First-principles data

1. AgCuZnSnSe4 in I-4: Boltzmann equation in the hybrid HSE06 relative coherence contribution to the lattice thermal conductivity at 300 K (BTE, HSE06) 4.13 %, max-to-min anisotropy ratio of the phonon thermal conductivity at 300 K from HSE06 BTE calculations 1.03, lattice contribution to the thermal conductivity at 300 K, minimized over direction (Boltzmann equation, HSE06 hybrid functional) 2.39 W/(m K), average phonon linewidth-to-frequency ratio at 300 K from the Boltzmann transport equation with HSE06 4.33 %, HSE06 lattice thermal conductivity κ_lat at 300 K, averaged over x, y and z 2.44 W/(m K)
2. ordered Mg₀.₅Cd₀.₂₅Zn₀.₂₅O in I-42m, no. 121: Boltzmann equation in the hybrid HSE06 relative coherence contribution to the lattice thermal conductivity at 300 K (BTE, HSE06) 1.00 %, max-to-min anisotropy ratio of the phonon thermal conductivity at 300 K from HSE06 BTE calculations 1.68, lattice contribution to the thermal conductivity at 300 K, minimized over direction (Boltzmann equation, HSE06 hybrid functional) 16.63 W/(m K), average phonon linewidth-to-frequency ratio at 300 K from the Boltzmann transport equation with HSE06 0.90 %, HSE06 lattice thermal conductivity κ_lat at 300 K, averaged over x, y and z 24.2 W/(m K)
3. NaInSi₂O₆ in C2/c, no. 15: Boltzmann equation in the hybrid HSE06 relative coherence contribution to the lattice thermal conductivity at 300 K (BTE, HSE06) 11.97 %, max-to-min anisotropy ratio of the phonon thermal conductivity at 300 K from HSE06 BTE calculations 2.00, κL along the lowest-κL direction (HSE06, 300 K) 3.01 W/(m K), average phonon linewidth-to-frequency ratio at 300 K from the Boltzmann transport equation with HSE06 2.57 %, orientationally averaged κph at T = 300 K from the BTE with HSE06 force constants 4.10 W/(m K)
4. AgInSeS in I2₁2₁2₁, no. 24: Boltzmann equation in the hybrid HSE06 relative coherence contribution to the lattice thermal conductivity at 300 K (BTE, HSE06) 7.69 %, ratio of the largest to the smallest principal lattice thermal conductivity at 300 K calculated with the HSE06 hybrid functional 1.37, κL along the lowest-κL direction (HSE06, 300 K) 1.08 W/(m K), mean phonon Γ/ω (HSE06, 300 K) 3.9 %, orientationally averaged κph at T = 300 K from the BTE with HSE06 force constants 1.34 W/(m K)
5. KPrTe2 in R-3m: Boltzmann equation in the hybrid HSE06 relative coherence contribution to the lattice thermal conductivity at 300 K (BTE, HSE06) 3.67 %, max-to-min anisotropy ratio of the phonon thermal conductivity at 300 K from HSE06 BTE calculations 2.21, lattice contribution to the thermal conductivity at 300 K, minimized over direction (Boltzmann equation, HSE06 hybrid functional) 1.23 W/(m K), average phonon linewidth-to-frequency ratio at 300 K from the Boltzmann transport equation with HSE06 1.78 %, HSE06 lattice thermal conductivity κ_lat at 300 K, averaged over x, y and z 2.22 W/(m K)
6. Sr₄PtO₆ in R-3c, no. 167: Boltzmann equation in the hybrid HSE06 relative coherence contribution to the lattice thermal conductivity at 300 K (BTE, HSE06) 11.10 %, max-to-min anisotropy ratio of the phonon thermal conductivity at 300 K from HSE06 BTE calculations 1.15, κL along the lowest-κL direction (HSE06, 300 K) 3.13 W/(m K), average phonon linewidth-to-frequency ratio at 300 K from the Boltzmann transport equation with HSE06 2.01 %, orientationally averaged κph at T = 300 K from the BTE with HSE06 force constants 3.29 W/(m K)
7. AgSe₆Br₂ in P-1, no. 2: Boltzmann equation in the hybrid HSE06+D3 relative coherence contribution to the lattice thermal conductivity at 300 K (BTE, HSE06) 12.61 %, mean phonon Γ/ω (HSE06, 300 K) 3.2 %
8. HgBeTe₂ in I-42d, no. 122: Boltzmann equation in the hybrid HSE06 relative coherence contribution to the lattice thermal conductivity at 300 K (BTE, HSE06) 3.00 %, max-to-min anisotropy ratio of the phonon thermal conductivity at 300 K from HSE06 BTE calculations 1.09, lattice contribution to the thermal conductivity at 300 K, minimized over direction (Boltzmann equation, HSE06 hybrid functional) 2.19 W/(m K), average phonon linewidth-to-frequency ratio at 300 K from the Boltzmann transport equation with HSE06 1.90 %, HSE06 lattice thermal conductivity κ_lat at 300 K, averaged over x, y and z 2.3 W/(m K)
9. PtVO₄ in I4₁md, no. 109: Boltzmann equation in the hybrid HSE06 relative coherence contribution to the lattice thermal conductivity at 300 K (BTE, HSE06) 2.22 %, average phonon linewidth-to-frequency ratio at 300 K from the Boltzmann transport equation with HSE06 1.20 %
10. YNiF₅ in C2/c, no. 15: Boltzmann equation in the hybrid HSE06 relative coherence contribution to the lattice thermal conductivity at 300 K (BTE, HSE06) 12.32 %, average phonon linewidth-to-frequency ratio at 300 K from the Boltzmann transport equation with HSE06 3.35 %
11. ordered CuGa₀.₅Al₀.₅S₂ in I-4, no. 82: Boltzmann equation in the hybrid HSE06 relative coherence contribution to the lattice thermal conductivity at 300 K (BTE, HSE06) 1.65 %, ratio of the largest to the smallest principal lattice thermal conductivity at 300 K calculated with the HSE06 hybrid functional 1.01, κL along the lowest-κL direction (HSE06, 300 K) 6.90 W/(m K), mean phonon Γ/ω (HSE06, 300 K) 2.6 %, orientationally averaged κph at T = 300 K from the BTE with HSE06 force constants 6.92 W/(m K)
12. beta-NaFeO2-type magnesium tin nitride: Boltzmann equation in the hybrid HSE06 relative coherence contribution to the lattice thermal conductivity at 300 K (BTE, HSE06) 0.20 %, max-to-min anisotropy ratio of the phonon thermal conductivity at 300 K from HSE06 BTE calculations 1.09, lattice contribution to the thermal conductivity at 300 K, minimized over direction (Boltzmann equation, HSE06 hybrid functional) 44.91 W/(m K), average phonon linewidth-to-frequency ratio at 300 K from the Boltzmann transport equation with HSE06 0.36 %, HSE06 lattice thermal conductivity κ_lat at 300 K, averaged over x, y and z 46.7 W/(m K)
13. TlMn₂S₄ in P2/m, no. 10: Boltzmann equation in the hybrid HSE06 relative coherence contribution to the lattice thermal conductivity at 300 K (BTE, HSE06) 5.56 %, average phonon linewidth-to-frequency ratio at 300 K from the Boltzmann transport equation with HSE06 6.78 %
14. TlYSe4 in P4/nbm: Boltzmann equation in the hybrid HSE06 relative coherence contribution to the lattice thermal conductivity at 300 K (BTE, HSE06) 11.52 %, max-to-min anisotropy ratio of the phonon thermal conductivity at 300 K from HSE06 BTE calculations 3.03, lattice contribution to the thermal conductivity at 300 K, minimized over direction (Boltzmann equation, HSE06 hybrid functional) 0.46 W/(m K), average phonon linewidth-to-frequency ratio at 300 K from the Boltzmann transport equation with HSE06 3.50 %, HSE06 lattice thermal conductivity κ_lat at 300 K, averaged over x, y and z 1.09 W/(m K)
15. Sr4SnN4 in P-1: Boltzmann equation in the hybrid HSE06 relative coherence contribution to the lattice thermal conductivity at 300 K (BTE, HSE06) 13.65 %, max-to-min anisotropy ratio of the phonon thermal conductivity at 300 K from HSE06 BTE calculations 1.28, κL along the lowest-κL direction (HSE06, 300 K) 2.39 W/(m K), average phonon linewidth-to-frequency ratio at 300 K from the Boltzmann transport equation with HSE06 2.95 %, orientationally averaged κph at T = 300 K from the BTE with HSE06 force constants 2.64 W/(m K)
16. β-silicon nitride: Boltzmann equation in the hybrid HSE06 relative coherence contribution to the lattice thermal conductivity at 300 K (BTE, HSE06) 0.10 %, max-to-min anisotropy ratio of the phonon thermal conductivity at 300 K from HSE06 BTE calculations 2.36, lattice contribution to the thermal conductivity at 300 K, minimized over direction (Boltzmann equation, HSE06 hybrid functional) 137.82 W/(m K), average phonon linewidth-to-frequency ratio at 300 K from the Boltzmann transport equation with HSE06 0.17 %, HSE06 lattice thermal conductivity κ_lat at 300 K, averaged over x, y and z 200.2 W/(m K) [observed: thermal conductivity = 30 W/(m K) (ceramic, hot-pressed, average of commercial grades)]